We ran r2SCAN meta-GGA on PdCuZn3 [I4mm] and found that its E_form is -0.3 eV atom⁻¹.
When NaAgF4 [I4/mcm] is calculated with r2SCAN+rVV10, the E_form is -1.9 eV atom⁻¹.
When Rh₆Sc₂P [Fm3̄m] is calculated with r2SCAN meta-GGA, the E_form is -0.9 eV atom⁻¹.
When SnNi₂Sc₂ [P4/mbm] is calculated with BEEF-vdW, the E_form is -0.6 eV atom⁻¹.